Calculated properties

According to harmonic transition-state theory on rev-vdW-DF2, the elementary step (CH₃)₂NNH₂* → N(CH₃)₂* + NH₂* over Ir(111) at a (Cp) precoverage of 1.9 per nm² (A = 1.61 nm²) (remark: this method missed its lab check on clean surfaces' barriers; the layer has a lower arrangement that the search missed; may be too fast, as any rise to the separated fragments isn't counted) has a log10(k1/s⁻¹), forward step, T = 200 °C of 10.4, a log10(k1/s⁻¹), forward step, T = 300 °C of 10.7 and a log10(k1/s⁻¹), forward step, T = 400 °C of 11.0.
According to DFT (r2SCAN), non-polar orthorhombic HfO₂ (space group Pbcn) co-doped with 6.25 cat.% Mg and 12.5 cat.% Ta (σ = 0, single SQS configuration, Hf₂₆Ta₄Mg₂O₆₄) (remark: not checked against measurements) has a shortest pseudocubic lattice parameter of 4.873 Å, an intermediate edge length of the pseudocubic cell of 5.199 Å and a longest edge of the pseudocubic cell of 5.726 Å.
According to hybrid DFT (HSE06), a substitutional Ga impurity at the Zr site (Ga_Zr) in monoclinic ZrO₂ in P2₁/c (total magnetic moment 2 μB for q = +1 and 1 μB for q = 0, metastable configuration at q = 0) (remark: the same atoms are lower as another defect; the carrier changes its orbital on the way; from an extrapolated curve; such barriers missed their lab check, and real ones can be far lower) has a ΔEb for e⁻ capture (Marcus), initial charge state +1 of 2.03 eV.
At the rev-vdW-DF2 level, a 2-atom Sb nanocluster on the (101) face of α-cristobalite SiO₂ carrying 2.4 Me3SiO groups/nm² and 2.4 OH groups/nm² (lowest-energy isomer identified, without surface reaction) (remark: the same calculation in r2SCAN+rVV10 missed its lab check; may include a change of the surface itself; an atom lies within the surface) shows a cluster binding energy per atom with respect to atoms in vacuum (> 0 if bound) of 1.80 eV.
At the HSE06 ΔSCF on r2SCAN geometries level, Mg on In's site next to Ti on In's site in bixbyite In2O3 in Ia-3 (charge 0, on the In site with 6 O at 2.18 Å and the In site with 6 O at 2.13 to 2.23 Å, atom: Ti with 6 O at 1.90 to 2.16 Å, part of the defect) (remark: such values missed their lab check, which had only other elements) shows a Ti 2p core-level shift with respect to Ti_In in the +1 charge state of -0.41 eV.
At the RPBE//r2SCAN+rVV10 level, the reaction Sc* + 3 F* + 2 NH3(g) → Sc vacancy + ScF(NH2)2(g) + 2 HF(g) at a top Sc atom (originally bonded to 5 F) on fivefold site on the (100) surface of ScF₃ (cell area 1.62 nm²) (remark: r2SCAN+rVV10 missed its lab check on which materials etch; includes a rearrangement of the surface; the vacancy's form may be peculiar to r2SCAN+rVV10) shows an overall ΔE per removed atom of 7.27 eV.
At the DFT (r2SCAN) level, an O atom (bonded to 1 In, 1 Ga and 1 Zn; 3.77 Å from the defect) at interstitial H (charge -1; as a hydroxyl; nearest metals Ga at 2.3 Å, Zn at 2.4 Å, In at 2.9 Å, Zn at 3.1 Å and In at 3.3 Å) in a-In–Ga–Zn–O with cation ratio In:Ga:Zn = 2:1:2 (remark: not checked against measurements; a learned potential made the glass; the structure isn't a minimum in HSE06; metals trap two of the electrons, and in HSE06 such forms are almost never as stable as charge +1; includes a lasting rearrangement of the glass; without the cell's charged background, about 0.2 eV higher per unit of positive charge; with the core hole its sign may differ) shows an initial-state O 1s core-level binding energy shift relative to the O average in the defect-free film of -0.26 eV and a change in the atom's initial-state O 1s binding energy on introducing the defect of 0.10 eV.
According to DFT (LDA), Sn-alloyed polar Pca2₁ Hf₀.₅Zr₀.₅O₂ with Sn on 6.25% of cation sites (on a (001) polar-phase template at 0% epitaxial strain, in its own energetically favored orientation, one Hf₁₅Zr₁₅Sn₂O₆₄ quasirandom configuration) (remark: not checked against measurements) has a shortest pseudocubic lattice parameter of 4.996 Å, an intermediate edge length of the pseudocubic cell of 5.016 Å and a longest edge of the pseudocubic cell of 5.201 Å.
According to HISS, Cl on O's site in amorphous InGaZnO4 of low density (4.75 g/cm³) (at an O site originally bonded to Zn at 1.95 Å, Zn at 2.00 Å, Zn at 2.05 Å, In at 2.06 Å) (remark: a learned potential made the glass; not checked against measurements; one site in one model; includes a lasting rearrangement of the glass) has an energy change on filling the oxygen vacancy from ½Cl₂ (charge 0 before and +1 after, Fermi level at the conduction band edge, negative if favourable) of -2.14 eV.
According to hybrid DFT (HSE06), a regular Si-Si bond with added H and OH near the interface of Si4O5N2 on Si(001) (d_int = 0.1 Å (in a-Si₄O₅N₂, from interface #2)) (remark: one site in one model; a lower state of another sort isn't counted; a lower structure may be missing; its depth differs with its charge; not checked against measurements) has a binding energy (positive if bound) relative to a free H atom and a free OH radical (charge 0 before and after) of 5.38 eV, a binding energy (positive if bound) relative to a free H atom and a free OH radical (Fermi level at the VBM of Si) of 5.38 eV, a binding energy (positive if bound) relative to a free H atom and a free OH radical (Fermi level at mid-gap of Si) of 5.38 eV and a binding energy (positive if bound) relative to a free H atom and a free OH radical (Fermi level at the CBM of Si) of 5.38 eV.
At the LAK on r2SCAN geometries level, a Ga atom (bonded to 4 O; 2.58 Å from the defect) at an O vacancy holding one H (charge -1; as H on metal; the missing O was bonded to 1 In, 1 Ga and 2 Zn; nearest metals Zn at 1.5 Å, Ga at 1.7 Å, Zn at 2.0 Å, In at 2.6 Å and Ga at 3.5 Å) in a-In–Ga–Zn–O with cation ratio In:Ga:Zn = 1:3:6 (remark: such values missed their lab check; a learned potential made the glass; metals trap two of the electrons, and in HSE06 such forms are almost never as stable as charge +1; the sign means little, as η is near 1) shows a C_Q (e²qQ/h) of ⁷¹Ga of -22.1 MHz.
According to HSE06-D3(BJ)//r2SCAN+rVV10, the ligand transfer F* + Si(CH3)4 → CH3* + SiF(CH3)3, which hands CH3 to a top Hf atom (originally bonded to 6 F) on amorphous HfOF₂ model (cell area 1.39 nm²) (remark: r2SCAN+rVV10 missed its lab check on barriers; a higher saddle may lie on the way; one site of one small amorphous model; the barrier may be largely the molecule's release from another site) has an activation barrier relative to the adsorbed state of 2.12 eV, an apparent activation barrier relative to the separated reactants of 1.26 eV, a reverse barrier height referenced to the adsorbed products of 1.31 eV and a highest overall barrier between any state and a later state, with the desorption step counted of 2.12 eV.
According to r2SCAN+rVV10 on r2SCAN geometries, an additional Bi atom in porous low-k organosilicate (SiCOH) containing two CH3 groups for every three Si (net charge 0, mean of the cells) (remark: not checked against measurements; the glass is a bond-switching model) has an effective migration barrier over 10 Å, measured from the lowest site of 0.16 eV.
At the DFT (r2SCAN) level, near-interfacial V_O in an amorphous Al₂O₃/SiO₂ bilayer, both layers amorphous (6.1 Å into the amorphous SiO2 from interface 1, total charge 0, reaction: among the atoms of Si-Si + a free H atom, a step that forms Si-H) (remark: one path at one site in one model; may include a change elsewhere in the stack; not checked against measurements) shows a final-state energy relative to the neutral site and a free H atom of -3.51 eV.
According to r2SCAN+rVV10, the band of the rock of CH3 bonded to Si (mixed with the rock of CH3 bonded to Mo and Si; the higher in wavenumber of 2 such; one mode per cell) at the reacting site after the step SiMe3(NMe2) → SiMe3* + NMe2* on bare Mo(110) (1.1 nm² cell) (remark: not checked against measurements; the product may have lower forms) has an IR intensity per cell with the field normal to the surface of 0.1 km/mol.
At the DFT-PBEsol level, cubic Cu-Be compound CuBe in Pm3̄m (under uniaxial tension along [110], all other stress components relaxed) (remark: past the first instability in r2SCAN) shows a Cauchy stress at 7.5% tensile strain of 15.4 GPa, a Cauchy stress at 10% tensile strain of 19.5 GPa, a Cauchy stress at 12.5% tensile strain of 23.2 GPa, a Cauchy stress at 15% tensile strain of 26.3 GPa, a Cauchy stress at 17.5% tensile strain of 28.7 GPa and a Cauchy stress at 20% tensile strain of 30.4 GPa.
According to DFT (r2SCAN), ZrN in Fm-3m (under a constant hydrostatic tension of 2 GPa, in shear on (110) along [1-10], other stresses relaxed, stress and strain counted from the hydrostatic state) (remark: past the first instability in r2SCAN) has a τ_true(γ = 14%) of 23.9 GPa, a τ_true(γ = 17.5%) of 25.0 GPa, a τ_true(γ = 21%) of 24.7 GPa and a τ_true(γ = 24.5%) of 23.5 GPa.
According to rev-vdW-DF2, splitting of Hf(NH)F* into HfF* + NH* on the mixed hafnium/nitrogen-terminated HfN(100) surface (remark: the saddle has no imaginary mode on a rigid slab) has a Hf-N bond length in the transition state (breaking bond) of 4.07 Å, a net QTAIM charge on the adsorbate in the transition state of -1.09 e and an E_ZPE(TS) − E_ZPE(IS) of -0.03 eV.
At the r2SCAN+rVV10 level, a shorted capacitor of tetragonal (P4mm) KNbO3 (001) between Ir-ended IrAl(001) electrodes (16 cation planes thick, ending in NbO2 below and KO above, CsCl-type IrAl strained to fit the film, abrupt single-domain model, polarized toward the top interface, reached by spontaneous reversal from the opposite polarity, planes counted from the interface that the polarization points away from) (remark: not checked against measurements; the electrode is strained by up to 6.1%) shows a cation–anion polar displacement along the film normal in cation plane 13 of 0.14 Å, a cation–anion polar displacement along the film normal in cation plane 14 of 0.06 Å, a cation–anion polar displacement along the film normal in cation plane 15 of 0.16 Å and a cation–anion polar displacement along the film normal in cation plane 16 of -0.26 Å.
At the RPBE level, one Ti adatom on strained Ta(110) (εxx = εyy = +3%) (remark: the same calculation in r2SCAN+rVV10 missed its lab check on metal adatoms; functionals disagree on its spin) shows an atomic adsorption energy with respect to the isolated atom (negative means binding) of -4.433 eV.
At the r2SCAN-D4//ωB97X-D3(BJ) level, the gas-phase dissociative electron attachment e⁻ + YH(NEtMe)2 → YH(NEtMe)⁻ + NEtMe (remark: not checked against measurements) shows a minimum energy thermochemically required for the reaction at 0 K of 2.88 eV.
According to r2SCAN+rVV10, the reaction Ca-O + NH3 → Ca-NH2 + H-O of one molecule with one Ca-O bond in amorphous-phase CaMgSi₂O₆ (at one 2.38 Å bond picked for a low transition state, with the attacked Ca bonded to 5 O, and the leaving O to 1 Si and 3 Ca at angles of 112°, 118° and 136° to the bond, with the molecule beside it, before it reacts) (remark: a learned potential made the glass; other bonds change too) has a Ca···O separation of the attacked centre and the leaving atom of 2.49 Å, a distance of the molecule's nitrogen atom from the attacked calcium atom of 2.68 Å, a separation between the incoming molecule's N and the transferred H of 1.04 Å and a distance between the leaving O and the transferred H of 1.60 Å.
At the PBEsol on HSE06 geometries level, the Au-Te pair (Au_Si–Te_Si) in diamond cubic Si in Fd3̄m (charge 0, spin 1/2, about Cs symmetry, nucleus: Si with 3 Si at 2.32 Å and 1 Au at 2.35 Å, 2.35 Å from the atom with the most spin) shows a Voronoi spin population of the atom of 0.019 electrons.
According to optB86b-vdW on r2SCAN geometries, a substitutional Ni impurity at the Nb site (Ni_Nb) in tetragonal Nb-Al compound NbAl₃ in I4/mmm (remark: not checked against measurements) has a solution energy of Ni relative to bulk Ni and bulk Nb of 1.31 eV.